First-principles data

When CsTh2Se6 (Immm) is calculated with r²SCAN+rVV10, the magnetic moment is 0.00 μB/atom. We ran r²SCAN+rVV10 on hexagonal AgCaSb (P6_3mc) and found that its magnetic moment is 0.00 μB/atom.